Simulation summary

A 2D slab of WSeTe (+2.25% uniaxial strain along the shortest lattice vector) was studied in Stillinger-Weber (force field), where its lowest zone-centre optic mode frequency (negative when imaginary) equals 130.3 1/cm. Within PBE, Ti [P6/mmm] (+0.8% (112̄0) biaxial strain) is found to have a lowest zone-centre optic mode frequency (negative when imaginary) of 131.9 1/cm. Within EAM (force field), Cu₂PtCo [P4mm] is found to have a lowest zone-centre optic mode frequency (negative when imaginary) of 100.5 1/cm. GeSn₅N₈ [Pm] was studied in PET-OMAD-S+D3(BJ) (machine-learned potential), where its lowest zone-centre optic mode frequency (negative when imaginary) equals -148.1 1/cm.